Crystal & Space group & Theory & Result \\
\hline
CaAu2GaAl & I-4m2 & r2SCAN & states at Fermi level with spin-orbit coupling 0.43 per eV per atom \\
Rb2PdI3F & Amm2 & HSE06 & computed least direct gap 1.67 eV; computed band gap with spin-orbit coupling 1.48 eV; computed least direct gap with spin-orbit coupling 1.61 eV \\
Am4O4S3 & Amm2 & r2SCAN & states at Fermi level with spin-orbit coupling 1.04 per eV per atom \\
scandium monogermanide (ScGe) & Cmcm & r2SCAN & interband ε2 (0.5 eV) 58; interband ε2 (0.75 eV) 36; interband ε2 (1 eV) 22; interband ε2 (1.25 eV) 16; interband ε2 (1.5 eV) 15; interband ε2 (2 eV) 14 \\
Hf$_{2}$CoRhAs$_{2}$ & Pm & r2SCAN shifted to the HSE06 gap & refractive index at long wavelengths 3.90; electronic permittivity 15.2; refractive index at 589 nm 4.70; birefringence at long wavelengths 0.018; birefringence at 589 nm 0.077; onset of direct absorption at 1 per μm 1.55 eV \\
LiWBr6 & C2/m & r2SCAN+U+rVV10 shifted to the HSE06 gap & refractive index at long wavelengths 2.44; electronic permittivity 5.93; refractive index at 589 nm 2.56; birefringence at long wavelengths 0.275; birefringence at 589 nm 0.105; onset of direct absorption at 1 per μm 1.40 eV \\
AgRhS$_{2}$ & P2$_{1}$/m & r2SCAN & distance to the next valence band 0.02 eV \\
Ba$_{2}$AuIn$_{4}$Ge$_{3}$ & P$\bar{4}$m2 & r2SCAN & interband ε2 (0.5 eV) 64; interband ε2 (0.75 eV) 45; interband ε2 (1 eV) 32; interband ε2 (1.25 eV) 27; interband ε2 (1.5 eV) 26; interband ε2 (2 eV) 20 \\
YPt$_{2}$Ge & Pnma & r2SCAN & electrons per atom (filled shells, Y 4d) 2.0; band centre from the Fermi level (filled shells, Y 4d) -3.19 eV; electrons per atom (filled shells, Pt 5d) 9.0; band centre from the Fermi level (filled shells, Pt 5d) -3.70 eV; electrons per atom (filled shells, Ge 4s) 1.4; band centre from the Fermi level (filled shells, Ge 4s) -9.90 eV \\
Y3Pd4Al7 & C2/m & r2SCAN & elastic constant (C11) 172 GPa; elastic constant (C12) 83.1 GPa; elastic constant (C13) 63.0 GPa; elastic constant (C22) 178 GPa; elastic constant (C23) 89.9 GPa; elastic constant (C33) 163 GPa \\
Cs$_{4}$SnSiSe$_{6}$ & Cm & r2SCAN+rVV10 & computed band gap 2.2 eV \\
TlTaSi$_{3}$O$_{9}$ & P$\bar{6}$c2 & r2SCAN & mean electron effective mass 2.90 electron masses \\
ScAg3Au & Cm & r2SCAN & permittivity at 633 nm (ε1) -5.6; permittivity at 633 nm (ε2) 21 \\
TaW$_{6}$Mo$_{5}$ & Immm & r2SCAN & states at the Fermi level 0.41 per eV per atom \\
Y$_{3}$MnO$_{7}$ & C222$_{1}$ & r2SCAN+U & magnetisation 0.34 T \\
V$_{12}$CoGe$_{3}$ & Pmmm & r2SCAN & largest spin moment within a sphere 0.88 μB \\